formula; space group; system; observed; method; remark; result
K2MnS2; No. 72; -; -; r2SCAN; -; "density 2.45 g/cm³; energy above competing phases -41 meV/atom; cohesive energy 3.52 eV/atom"
Li5Cr2H13; No. 1; -; -; r2SCAN; -; "largest atomic moment 1.61 μB; magnetisation 0.00 T; lead of parallel spins over the best other order -2 meV per magnetic atom"
CsAc2CuSe4; Cmcm; -; -; r2SCAN+rVV10; -; "density 6.24 g/cm³; energy above competing phases 10 meV/atom; cohesive energy 4.75 eV/atom"
Ta4OsIr2Pd; No. 123; -; -; r2SCAN; -; volume 15.9 Å³/atom
Sc5Pt2In4; No. 55; -; -; r2SCAN; the magnetic order is undecided; "largest atomic moment 0.21 μB; magnetisation 0.02 T; size of the spin polarisation at Fermi level 6 %"
Cs3MnAs2; Ibam; -; -; r2SCAN+rVV10; -; magnetic moment 0.67 μB/atom
Li7CuF9; No. 1; bands: r2scan; -; r2SCAN; -; "width W of the frontier d bands 0.07 eV; strongest hopping in the frontier d bands 0.008 eV; spread of the frontier d orbitals' levels 0.00 eV"
KOH·2H2O; No. 105; -; KOH(H2O)2 (phase not stated): formation enthalpy = -251.2 kcal/mol (298.15 K); r2SCAN+rVV10; -; formation energy -1.22 eV/atom